gaseous SiH3(OPh)⁻, doublet, anion of: (phenoxy)silane by ωB97X-D3(BJ) (remark: the ion is at best metastable) => net Hirshfeld charge on the Si atom -0.01 e, lowest Hirshfeld charge on a terminal H atom bonded to the central Si -0.18 e, maximum Hirshfeld charge q of an individual terminal H on the central Si atom -0.13 e, Hirshfeld charge on the phenoxo ligand -0.54 e, Hirshfeld atomic spin population of silicon 0.65, min. Hirshfeld spin pop. per terminal H on central Si 0.01
gaseous SiH3(OAc), name: (acetato)silane by ωB97X-D3(BJ) => net Hirshfeld charge on the Si atom 0.40 e, partial charge (Hirshfeld) per terminal H on the central Si -0.07 e, Hirshfeld charge on the acetato ligand -0.19 e
gaseous SiClBr, name: bromochlorosilylene by ωB97X-D3(BJ) => net Hirshfeld charge on the Si atom 0.25 e, net Hirshfeld charge on the Cl atom -0.13 e, net Hirshfeld charge on the Br atom -0.12 e
gaseous SiH2(iBu)⁻, singlet, anion of: dihydrido(isobutyl)silicon by ωB97X-D3(BJ) => net Hirshfeld charge on the Si atom -0.33 e, partial charge (Hirshfeld) per terminal H on the central Si -0.15 e, Hirshfeld charge on the isobutyl ligand -0.36 e